{"formula": "ordered Li₃As₀.₅Sb₀.₅", "sg": "P6̄m2", "xc": "WC", "E_form [eV atom⁻¹]": -0.68}
{"formula": "AlMg₂", "sg": "C2/c", "xc": "OFR2", "E_form [eV atom⁻¹]": 0.03}
{"formula": "InScSeTe₂", "sg": "R3̄m", "xc": "mBEEF", "remark": "doubtful: it includes the strain energy of another functional's geometry", "E_form [eV atom⁻¹]": -0.87}
{"formula": "Nb2ZnAl3", "sg": "R-3m", "xc": "LDA", "remark": "doubtful: it includes the strain energy of another functional's geometry", "E_form [eV atom⁻¹]": -0.34}